First-principles data

rhombohedral Na3VO3S (R3c), neutral vanadium-site vacancy, μ_V at the V-rich limit | DFT-r2SCAN | formation energy before relaxation: 15.47 eV